Calculated properties

| compound | space group | system | functional | remark | result |
|---|---|---|---|---|---|
| Sb2Te3 | - | recoiling Te atom, tetradymite structure, bonded to 6 Sb, 140-atom cell at 0 K, at r2SCAN+rVV10's lattice, kicked about 3° off [11-20], 45° from pointing at a bonded neighbour, on a line that passes 0.2 Å from the Te atom 4.3 Å ahead | r2SCAN molecular dynamics | - | greatest kinetic energy of any other atom (after a recoil of 6.91 eV) 0.9 eV; greatest kinetic energy of any other atom (after a recoil of 9.95 eV) 1.7 eV; greatest kinetic energy of any other atom (after a recoil of 11.9 eV) 2.9 eV; greatest kinetic energy of any other atom (after a recoil of 14.3 eV) 4.7 eV; greatest kinetic energy of any other atom (after a recoil of 17.2 eV) 7.2 eV; greatest kinetic energy of any other atom (after a recoil of 20.6 eV) 10.3 eV |
| amorphous In-Ga mixed oxide with a molar In-to-Ga ratio of 1:2 | - | O atom (bonded to 1 In and 3 Ga; to 2 In and 2 Ga without the defect; 3.95 Å from the defect) at an O vacancy (charge +2; the missing O was bonded to 2 In and 1 Ga; nearest metals In at 1.6 Å, Ga at 2.6 Å, In at 2.6 Å, Ga at 3.1 Å and Ga at 3.6 Å) | r2SCAN | such values missed their lab check; a learned potential made the glass; includes a lasting rearrangement of the glass; the sign means little, as η is near 1 | quadrupole coupling C_Q of ¹⁷O -2.48 MHz; field-gradient asymmetry η 0.99 |
| C on O's site near the interface of amorphous Al2O3 on bixbyite In2O3(001) | - | 6.2 Å into the bixbyite In2O3 from interface 1 | HSE06 | one site in one model; one charge is only metastable; the defect moves or rebonds away from this site; includes a wider rearrangement of the stack; an unsure charge correction; its depth differs with its charge; this method missed its lab check | transition level above valence band of bixbyite In2O3 (+6/+5) 3.13 eV |
| beta-Ga2O3 | C2/m | Si on Ga's site next to Ti on Ga's site, charge +1, spin 1/2, on the Ga site with 4 O at a mean 1.84 Å and the Ga site with 6 O at a mean 2.00 Å, about Cs symmetry, nucleus: O with 2 Ga at 1.82 to 1.93 Å and 1 Ti at 2.00 Å, 2.0 Å from the atom with the most spin, mean of 2 alike | r2SCAN on HSE06 geometries | - | quadrupole coupling eQVzz/h of ¹⁷O -3.80 MHz; net spin on the atom (in its Voronoi cell) 0.018 electrons |
| amorphous In-Zn oxide (In:Zn = 1:5) | - | Zn atom (bonded to 4 O; 3.71 Å from the defect) at interstitial H (charge +1; as a hydroxyl; nearest metals Zn at 2.2 Å, Zn at 2.4 Å, Zn at 2.5 Å, Zn at 2.6 Å and Zn at 3.0 Å) | r2SCAN | not checked against measurements; a learned potential made the glass; includes a lasting rearrangement of the glass; without the cell's charged background, about 0.2 eV higher per unit of positive charge; with the core hole its sign may differ | initial-state Zn 1s binding-energy shift (relative to its element's mean in the defect-free film) 0.05 eV; initial-state Zn 1s binding-energy shift (relative to the same atom without the defect) 0.03 eV |
| amorphous gallium zinc oxide (1:2 Ga:Zn) with one O replaced by F | - | site mean | HSE06 | a learned potential made the glass; not checked against measurements | Fermi level, counted upwards from the conduction band minimum, at which the ion takes two electrons and parts into a neutral O vacancy and a distant ion (charge +1) 0.22 eV |
| gaseous W(NH2)Br4 | - | - | ωB97M-V//ωB97X-D3(BJ) | - | ground-state spin multiplicity 2 |
| ScAl | Pm3̄m, #221 | substitutional Sn impurity at the Sc site, Δμ_i ≤ 0 and vacancy E_f ≥ 0 as the only bounds on the rich limits, no limits from other compounds | r2SCAN | not checked against measurements; may not be converged with the cell's size | solution energy (Sc-rich, Sn from bulk Sn) 1.58 eV; solution energy (Al-rich, Sn from bulk Sn) 0.60 eV |
| amorphous mixed oxide of indium, gallium and zinc in the atomic proportions 3:1:1 | - | O atom (bonded to 1 In and 2 Ga; 3.42 Å from the defect) at an O vacancy holding one H (charge +1; as H on metal; the missing O was bonded to 3 In and 1 Zn; nearest metals In at 2.1 Å, In at 2.2 Å, Zn at 2.2 Å, In at 2.4 Å and Ga at 2.9 Å) | r2SCAN | such values missed their lab check; a learned potential made the glass | quadrupole coupling C_Q of ¹⁷O 5.23 MHz; field-gradient asymmetry η 0.80 |
| amorphous mixed oxide of indium, gallium and zinc in the atomic proportions 2:3:1 | - | In atom (bonded to 5 O; to 4 O without the defect; 2.58 Å from the defect) at an O vacancy holding two H (charge +2; as one H on metal and a hydroxyl; the missing O was bonded to 1 In and 2 Ga; nearest metals Ga at 1.9 Å, In at 1.9 Å, Ga at 3.1 Å, Ga at 3.2 Å and Ga at 3.6 Å) | r2SCAN | such values missed their lab check, which had only other elements; a learned potential made the glass; includes a lasting rearrangement of the glass | quadrupole coupling C_Q of ¹¹⁵In -224 MHz; field-gradient asymmetry η 0.53 |
| HfZrO4 | Pc | W on Hf's site next to interstitial H, net spin 2 μB at charge +1 and 1 μB at charge 0, in a metastable form at charge +1 | HSE06 + one-dimensional multiphonon theory | a lower electronic state was found; one vibration describes it poorly; the host also self-traps holes; such values missed their lab check badly, and real capture can be far faster | direct multiphonon capture cross-section at 300 K (hole capture at charge 0) 4.2e-17 cm²; direct multiphonon capture cross-section at 150 K (hole capture at charge 0) 5.4e-17 cm²; direct multiphonon capture cross-section at 450 K (hole capture at charge 0) 4.1e-17 cm²; direct multiphonon capture coefficient at 300 K (hole capture at charge 0) 3.1e-10 cm³/s; activation energy of the capture cross-section near 300 K (hole capture at charge 0) 0.00 eV |
| Si₂Cl₆* → SiCl₂SiCl₃* + Cl* on CoSi(100) (Co/Si-terminated) with 2.6 nm⁻² of preadsorbed N,N'-dimethylacetamidinate | - | 1.56 nm² cell, Me-amd: N,N'-dimethylacetamidinate | RPBE//rev-vdW-DF2 | the saddle has no imaginary mode on a rigid slab; the reactant is unbound in this method, so this means little | activation barrier from the adsorbed reactant 0.10 eV |
| wurtzite aluminum nitride | - | defect pair of a substitutional Ca impurity at the Al site and a substitutional Mg impurity at the Al site, charge +1, spin 3/2, about Cs symmetry, nucleus: Al with 4 N at 1.86 to 1.91 Å, 3.91 Å from the atom with the most spin, mean of 2 alike | PBEsol on HSE06 geometries | a state with opposed spins is lower; the ground state is unsure; the isotropic part lacks core polarization | isotropic ²⁷Al hyperfine coupling a -6.08 MHz; axial ²⁷Al hyperfine coupling b (A∥ = a + 2b) 0.18 MHz |
| an extra Zn atom in amorphous Ta4N | - | relaxed from the largest voids, mean over sites | r2SCAN | a learned potential made the glass | Bader charge of Zn (at the easiest hop's saddle) -0.68 e; Bader volume of Zn (at the easiest hop's saddle) 15.6 Å³; magnetic moment of Zn (at the easiest hop's saddle) 0 μB; distance from Zn to its nearest atom (at the easiest hop's saddle) 2.37 Å |
| 4H-silicon carbide | - | defect pair of a substitutional O impurity at the C site and H at an interstitial site, C site with quasi-cubic stacking, spin magnetic moments of 1 μB in the 0 charge state and 0 μB in the -1 charge state, with the 0 state in a metastable atomic configuration | r2SCAN | one vibration describes it poorly; one charge would lose its carrier to a band; such values missed their lab check | Huang Rhys factor (charge 0, from the geometry of charge -1) 29; effective phonon energy (charge 0, along the 0/-1 configuration coordinate) 48 meV; effective phonon energy (charge -1, along the 0/-1 configuration coordinate) 49 meV; emission width at 0 K (hole capture at charge -1) 0.42 eV |
| thermal ALD of Mo on Mo(111) from Mo(CO)6, then N2H4 | - | doses: 10 Pa for 2 s then 100 Pa for 10 s, with 5 s purges | a mean-field microkinetic model on RPBE//rev-vdW-DF2 (worse than guessing on published processes) | this model missed its lab check; the model has no sink for the precursor's carbon, so any that stays limits growth; saturation is unsure, as dense layers rebuild the surface; no growth of Mo, with solid Mo2C favoured; that may be false, as this functional puts deposition too far uphill | net Mo growth per cycle (200 °C) 0.13 atoms/nm² |
| Si-O bond hydrolysis at Si(OH)₂-O in the strained SiO₂ ring cluster model Si(OH)₂O(SiH₂O), aqueous phase | - | pure water, 3 explicit water molecules added, via the associative pathway | PBE0-D3(BJ)/SMD//B3LYP-D4 | this method missed its lab check; no saddle was found, so a constrained structure stands in for it | Gibbs energy of the third transition state relative to the separated reactants (Si-O breaks, 25 °C) 26.3 kJ/mol |
| otherwise clean Ge(001)-2×1 | - | reaction CH3* + H* → CH4(g) (recombinative desorption) at neighbouring atoms of two dimers in one row (Ge-CH3 and Ge-H), 2.56 nm² cell | transition-state theory on r2SCAN+rVV10 | this method missed its lab check on barriers | log10 of the rate constant of crossing the barrier in s⁻¹ (300 °C) -9.2; log10 of the rate constant of crossing the barrier in s⁻¹ (400 °C) -5.8; log10 of the rate constant of crossing the barrier in s⁻¹ (500 °C) -3.4 |
| amorphous Ga-Zn oxide (Ga:Zn = 5:1) | - | O atom (bonded to 3 Ga; 3.91 Å from the defect) at interstitial H (charge -1; as a hydroxyl; nearest metals Ga at 2.3 Å, Ga at 2.4 Å, Ga at 2.6 Å, Ga at 2.7 Å and Zn at 3.1 Å) | r2SCAN | such values missed their lab check; a learned potential made the glass; metals trap two of the electrons | quadrupole coupling C_Q of ¹⁷O 4.87 MHz; field-gradient asymmetry η 0.38 |
| hydroxylated (101) face of α-cristobalite SiO₂ with 4.9 OH nm⁻² present as single silanols | - | band of the rock of CH3 bonded to N (the 2nd highest in wavenumber of 4 such; one mode per cell) at the reacting site after the step Hf-O-H* + SiH(NMe2)3 → Hf-O-SiH(NMe2)2* + HNMe2 (earlier: HfCl4 binds at O-H and loses Cl as HCl, then H2O replaces the grafted group's Cl with OH, releasing HCl (three times)), 1.6 nm² surface cell | rev-vdW-DF2 | such values missed their lab check in r2SCAN+rVV10; the product may have lower forms | harmonic wavenumber 1229 cm-1 |
| hydroxylated α-Al2O3(0001), with 15.3 bridging OH per nm² | - | reaction O-Ta(NtBu)(NEt2)2* + H2O → O-Ta(NtBu)(NEt2)(OH)* + HNEt2 (co-reactant's ligand exchange; following O-H* + Ta(NtBu)(NEt2)3 → O-Ta(NtBu)(NEt2)2* + HNEt2; the grafted Ta is bonded to one O and two OH of the surface), 1.37 nm² cell | HSE06-D3(BJ)//r2SCAN+rVV10 | r2SCAN+rVV10 missed its lab check on barriers; a higher saddle may lie on the way; a lower path may exist | activation barrier (from the adsorbed state) 1.44 eV; transition-state energy (relative to the separated reactants) 0.70 eV; reverse barrier (from the adsorbed products) 0.72 eV |
| amorphous In-Ga mixed oxide with a molar In-to-Ga ratio of 1:5 | - | In atom (bonded to 6 O; 3.39 Å from the defect) at an O vacancy holding one H (charge -1; as H on metal; the missing O was bonded to 4 Ga; nearest metals Ga at 1.4 Å, Ga at 1.8 Å, Ga at 2.3 Å, Ga at 2.5 Å and Ga at 3.3 Å) | r2SCAN | such values missed their lab check, which had only other elements; a learned potential made the glass; it may ionize in a larger cell; metals trap two of the electrons, and in HSE06 such forms are almost never as stable as charge +1 | quadrupole coupling C_Q of ¹¹⁵In -180 MHz; field-gradient asymmetry η 0.56 |
| the reaction CF2O* → CF2* + O* on Ir(100) | - | - | rev-vdW-DF2 | this method missed its lab check | activation barrier from the adsorbed reactant 0.53 eV; energy of the transition state relative to the gas-phase reactant -0.13 eV |
| bare TiN(100) | - | reaction InMe3 → InMe2* + Me* (dissociative adsorption), 1.16 nm² cell | r2SCAN+rVV10 | a structure isn't fully relaxed | zero-point correction to the activation barrier (from the adsorbed state) -0.03 eV; zero-point correction to the transition-state energy (relative to the separated reactants) -0.02 eV |
| adsorbed SiH₃Cl on Si-terminated TaSi₂(101̄2) carrying 7.9 pre-adsorbed Br per nm² | - | supercell area of 1.53 nm² | r2SCAN+rVV10//rev-vdW-DF2 | the same calculation in rev-vdW-DF2 missed its lab check on clean surfaces; the surface itself rearranges; an adsorbed state may be short-lived; the layer has a lower arrangement that the search missed; may include a further rebuilding of the surface | adsorption energy (negative if bound) -0.27 eV |
| the aqueous oxidation of the Si-C bond of Si(OH)2F-CH2SiH3 (a cluster model of SiC or SiCO) by peracetic acid | - | 3 further explicit waters, etchant at 1 mol/L, multistep oxidation | ωB97M-V/C-PCM//B3LYP-D4 | this method missed its lab check; in ωB97M-V/SMD it lies below a neighboring minimum, so is no barrier from that side | Gibbs energy of the first transition state relative to the separated reactants (Si-O forms and H transfer, 25 °C) 72.5 kJ/mol |
| amorphous mixed oxide of indium, gallium and zinc in the atomic proportions 3:2:1 | - | In atom (bonded to 6 O; 2.85 Å from the defect) at an O vacancy holding two H (charge +2; as one H on metal and a hydroxyl; the missing O was bonded to 3 In and 1 Ga; nearest metals In at 2.1 Å, In at 2.2 Å, Ga at 2.4 Å, In at 2.4 Å and Ga at 3.7 Å) | r2SCAN | such values missed their lab check, which had only other elements; a learned potential made the glass | quadrupole coupling C_Q of ¹¹⁵In 204 MHz; field-gradient asymmetry η 0.88 |
| gaseous Y(OAc)3 | - | name: tris(acetato)yttrium | ωB97M-V//ωB97X-D3(BJ) | - | change in the cation's energy on relaxing from the neutral's geometry -0.86 eV |
| otherwise H-covered diamond(111) surface | - | reaction CH3* + H* → CH4(g) (recombinative desorption) at two neighbouring top atoms (C-CH3 and C-H), cell area 0.88 nm² | r2SCAN+rVV10 | not checked against measurements | reaction energy (to the separated products) 3.14 eV |
| bare h-La₂O₃(0001) | - | C atom (bonded to 3 H and C; one of 2 alike) of intact adsorbed acetylacetone (enol), surface coverage 0.83 nm⁻² | PBEsol ΔSCF on r2SCAN+rVV10 geometries | its lab check passed, but had no case like this; at best metastable, as a reacted form is lower; a little less sure, as it converged slowly | core-level C 1s binding energy (from the vacuum level of the adsorbate-free surface, calibrated to one measured line) 289.44 eV |
| clean Co(0001) surface after uptake of 4.8 Cl atoms/nm² | - | 0.63 nm² supercell | r2SCAN+rVV10 | from a provisional projection | mean ICOHP of the intact back bonds to Co before the modification (surface Co bonded to 1 Cl of the added atoms) -1.26 eV; mean ICOHP of the intact back bonds to Co after the modification (surface Co bonded to 1 Cl of the added atoms) -1.19 eV |
| the aqueous cleavage of the In-O bond of In(OH)2(H2O)-OGa(OH)2(H2O) (a cluster model of an oxide of In, Ga, Zn or Sn, such as IGZO or ITO) by HF2⁻ | - | 3 further explicit waters, etchant at 1 mol/L, a path on which the metal first binds the new group | PBE0-D3(BJ)/SMD//B3LYP-D4 | this method missed its lab check; the metal has fewer neighbors than in many solids, so may react far more easily than its film; the metal may hold too few waters; ωB97M-V's barriers on metals are below measured ones; forms with a further bridge, which can be much lower, were left out | log10 of the Eyring rate per bond in s⁻¹ (25 °C, 1 mol/L of etchant) 6.0 |